## polar orthorhombic (Pca21) HfO2 with Yb on 6.25% of the cation sites and compensating vacancies on 1.56% of the O sites, stress-free, one quasi-random Hf30Yb2O63 cell
r2SCAN+rVV10 results
mean static permittivity (at fixed strain): 20.8
static permittivity along the long axis a (at fixed strain): 18.5
static permittivity along b (at fixed strain): 22.1
static permittivity along the polar axis c (at fixed strain): 21.7

## asymmetric grain boundary in MnP-type NiSi with boundary planes (-1 0 2) and (0 2 -1) and a misorientation angle of 113°
r²SCAN results
excess volume per area: 0.19 Å
shortest Si-Si distance: 2.35 Å
shortest Si-Ni distance: 2.17 Å
shortest Ni-Ni distance: 2.50 Å

## a-SiC:H (42 at.% H, Si40C44H60), reaction Si-C + H2O → Si-OH + H-C of one molecule with one Si-C bond, one typical bond, r(Si–C) = 1.86 Å, CN(attacked Si) = 1 H + 3 C, CN(leaving C) = 4 Si, θ at C = 95°, 104°, 109° relative to the bond
r2SCAN on r2SCAN+rVV10 geometries results
remark: not checked against measurements; the glass is a bond-switching model
energy of the molecule beside the bond before it reacts (relative to the free gas and the empty glass): -0.07 eV

## gas-phase dissociation FeCp(CO)⁺ → Fe(CO)⁺ + Cp
ωB97M-V//ωB97X-D3(BJ) results
remark: not checked against measurements; a ground state's spin is unsure
dissociation energy at 0 K: 3.48 eV

## CHC* on Pt(111), supercell area of 1.29 nm²
optB88-vdW//rev-vdW-DF2 results
remark: the surface itself rearranges
mean formation energy per adsorbate (3.1 per nm², against CH4(g) and H2(g)): 3.06 eV
mean formation energy per adsorbate (4.7 per nm², against CH4(g) and H2(g)): 3.11 eV
mean formation energy per adsorbate (5.4 per nm², against CH4(g) and H2(g)): 3.16 eV
mean formation energy per adsorbate (6.2 per nm², against CH4(g) and H2(g)): 3.35 eV

## rock salt MgO, P in an interstitial position, q = +3, no scattering by free electrons or holes
r2SCAN + T-matrix and Boltzmann transport results
remark: this method missed its lab check on dopants that give free carriers; the defect's scattering is probably a little low
lattice thermal conductivity at 300 K (1e17 defects/cm³): 53.7 W/(m K)
lattice thermal conductivity at 300 K (1e18 defects/cm³): 53.2 W/(m K)
lattice thermal conductivity at 300 K (1e19 defects/cm³): 48.8 W/(m K)
lattice thermal conductivity at 300 K (1e20 defects/cm³): 30.4 W/(m K)
lattice thermal conductivity at 300 K (1e21 defects/cm³): 11.8 W/(m K)

## the reaction Hf(N(CH3)2)2* → Hf(N(CH3)2)* + N(CH3)2* on Hf/N-terminated HfN(100)
rev-vdW-DF2 results
remark: the program warned about an electronic state
Hf-N distance in the transition state (breaking bond): 3.35 Å
magnitude of the transition state's imaginary frequency (rigid slab): 88 cm-1
net Bader charge on the adsorbate in the transition state: -0.64 e
zero-point correction to the forward barrier: -0.04 eV

## a-SiBCN (8 at.% H, Si28B24N54C8H10 supercell), reaction Si-C + H2 → Si-H + H-C of one molecule with one Si-C bond, reactant state with the molecule at one bond selected as typical: 1.9 Å long, 3 N and 1 C on the attacked Si, 2 B and 2 Si on the outgoing C, whose other bonds lie at 99°, 107° and 119° to it
r2SCAN+rVV10 results
remark: the glass is a bond-switching model
distance from the attacked Si to the leaving C: 1.90 Å
distance from the attacked Si to the molecule's attacking H: 5.17 Å
distance from the molecule's attacking H to the transferred H: 0.75 Å
distance from the leaving C to the transferred H: 5.72 Å

## gaseous Sn(acac)2, acac: acetylacetonato
ωB97M-V//PBE0-D3(BJ) results
ground-state spin multiplicity: 1

## cubic In2O3, In-site Mn, charge 0, spin 2, on the In site with 6 O at a mean 2.19 Å, about C2 symmetry, nucleus: In with 6 O at 2.16 to 2.24 Å, 3.75 Å from the atom with the most spin, mean of 2 alike
HSE results
quadrupole coupling eQVzz/h of ¹¹⁵In: 158 MHz
field-gradient asymmetry η: 0.42
net spin on the atom (in its Voronoi cell): 0.002 electrons
net s spin on the atom (in its PAW sphere): 0.002 electrons
net p spin on the atom (in its PAW sphere): 0.001 electrons

## amorphous InGaZnO4 of low density (5.24 g/cm³), Ga atom (bonded to 4 O; 2.02 Å from the defect) at an O vacancy (charge +2; the missing O was bonded to 2 Ga and 1 Zn; nearest metals Ga at 1.8 Å, Ga at 2.0 Å, Zn at 2.3 Å, Zn at 3.0 Å and Zn at 3.7 Å)
LAK on r2SCAN geometries results
remark: such values missed their lab check; a learned potential made the glass; includes a lasting rearrangement of the glass
quadrupole coupling C_Q of ⁷¹Ga: 23.1 MHz

## the 180° domain wall on (10-10) in wurtzite Al0.750Mg0.167Ta0.083N, the zigzag inversion boundary IDB*, one random arrangement of 216 sites
PBEsol on r2SCAN+rVV10 geometries results
remark: not checked against measurements
wall energy: 181 mJ/m²
mean barrier for the wall to move one step, held flat: 295 mJ/m²